## NaBaLaBr6 (P3), -0.5% biaxial strain in the (0001) plane
HSE06 hybrid DFT results
strain normal to the (0001) plane: 0.553 %

## orthorhombic CdZn3Ca3 (Imm2, orthorhombic)
DFT-LDA results
density of states within about 0.2 eV of the Fermi level: 0.750 states/eV per atom

## TiNbSb (I4/mmm)
r2SCAN meta-GGA results
density: 7.443 g/cm³
mean distance to the nearest neighbour: 2.809 Å
lattice constant a: 4.033 Å
lattice constant c: 14.40 Å
shortest distance from Nb to another atom: 2.852 Å

## Cs2NiBr5 (P4/mmm)
HISS results
theoretical band gap: 1.25 eV

## AlV2C MAX phase (P63/mmc, hexagonal), ε_biax = -0.8% in the (11-20) plane
r2SCAN meta-GGA results
density of states within about 0.2 eV of the Fermi level: 0.533 states/eV per atom
energy relative to the unstrained cell: 1.916 meV/atom
mean in-plane stress, positive in tension: -3.252 GPa

## orthorhombic Ag5Pt3 (Cmmm, orthorhombic), [100]–[010] shear strain: +6.75%
TM results
density of states within about 0.2 eV of the Fermi level: 0.462 states/eV per atom

## tetragonal Co2PdPt2Mn (P4mm, tetragonal)
rVV10 results
magnetic moment: 1.15 μB/atom

## orthorhombic Zn6Mg2Sr (Immm, orthorhombic)
HSE06 hybrid DFT results
density of states within about 0.2 eV of the Fermi level: 0.339 states/eV per atom